Cu in Fm-3m, F-H pair (F on Cu's site and interstitial H), 108-site supercell, 2.09 Å apart, sharing no host neighbours, H beside 3 Cu / r2SCAN (remark: not checked against measurements) / E_bind (> 0 attractive, < 0 repulsive) 0.114 eV